Calculated properties

La₂Ni₂SbP (space group P6̄m2) by DFT-HSE06 → density of electronic states g(E) within roughly 0.4 eV on either side of the Fermi level 0.345 states/eV per atom
Sn₂Mo₂S₇Te (space group Cm), N on the S site (NS) (site 4 of 5), 1-in-28 replacement by optB88-vdW → density of electronic states g(E) within roughly 0.4 eV on either side of the Fermi level 0.412 states/eV per atom
Cu₂GeSTe₂ (space group Cm) by DFT-r2SCAN → density of electronic states g(E) within roughly 0.4 eV on either side of the Fermi level 0.291 states/eV per atom
Ag₅Al₇ (space group Pm), neutral interstitial C (Cᵢ), 24-atom host supercell by DFT-r2SCAN → density of electronic states g(E) within roughly 0.4 eV on either side of the Fermi level 0.276 states/eV per atom
Sc₅Ge₃ (space group Fmmm) by DFT-HSE06 → density of electronic states g(E) within roughly 0.4 eV on either side of the Fermi level 0.705 states/eV per atom
SrLaCu₂Sb₂ (space group P3̄m1) by r2SCAN+SOC → density of electronic states g(E) within roughly 0.4 eV on either side of the Fermi level 0.351 states/eV per atom
Nb₃Hf₃GeSi₂ (space group P6̄2m) by DFT-PBEsol → density of electronic states g(E) within roughly 0.4 eV on either side of the Fermi level 0.578 states/eV per atom
Sr₂Au₄Ga₃Al (space group P4̄m2) by LDA (VWN) → density of electronic states g(E) within roughly 0.4 eV on either side of the Fermi level 0.449 states/eV per atom
V3Al (space group P4/mmm), Ta substituting for V (9-fold site), 8.33% Ta by DFT-HSE06 → density of electronic states g(E) within roughly 0.4 eV on either side of the Fermi level 0.519 states/eV per atom
Ba4Mg3Ag (space group P4/mmm), In substituting for Mg (14-fold site), 1 in 12 by DFT-HSE06 → density of electronic states g(E) within roughly 0.4 eV on either side of the Fermi level 0.799 states/eV per atom
antiperovskite Ti₃AlC, Nb on the Ti site (NbTi), 1-in-24 replacement by BEEF-vdW → density of electronic states g(E) within roughly 0.4 eV on either side of the Fermi level 0.733 states/eV per atom
Ta₄CdRh₁₁ (space group Amm2), closely spaced impurity pair by r2SCAN+SOC → density of electronic states g(E) within roughly 0.4 eV on either side of the Fermi level 0.531 states/eV per atom
Zr5GaSn3 (space group P63/mcm) by r2SCAN+SOC → density of electronic states g(E) within roughly 0.4 eV on either side of the Fermi level 0.599 states/eV per atom
SnGeTe₃, In on the Ge site (InGe) in a sheet, 1-in-6 replacement by MS1 (remark: doubtful: the average over energy may be far from the value at the Fermi level itself, and can even change the other way) → density of electronic states g(E) within roughly 0.4 eV on either side of the Fermi level 0.389 states/eV per atom
VPtGa (space group Cmcm) by DFT-r2SCAN → density of electronic states g(E) within roughly 0.4 eV on either side of the Fermi level 0.593 states/eV per atom, largest on-site spin moment 1.958 Bohr magnetons
Ba₅InAl₅ (space group P6̄m2), Cd on the Al site (CdAl) (4-fold site), 1-in-15 replacement by r2SCAN+D3(BJ)-ATM (remark: doubtful: the cells may differ in a second way, such as a distortion that only some of them made, so their differences needn't come from the stated change) → density of electronic states g(E) within roughly 0.4 eV on either side of the Fermi level 0.604 states/eV per atom